Cd5S3SeTe (R3m) by hybrid DFT (HSE06) → computed minimum vertical band gap 0.663 eV
strontium peroxide (SrO$_2$) (No. 63), -1% [100] uniaxial strain by hybrid DFT (HSE06) → computed minimum vertical band gap 4.802 eV
Mg$_2$AgInSe$_4$ (No. 121) by M06-SX → computed minimum vertical band gap 2.375 eV
Rb$_2$CaCl$_2$I$_2$ (No. 139), under an applied pressure of 4.5 GPa by B3LYP → computed minimum vertical band gap 5.664 eV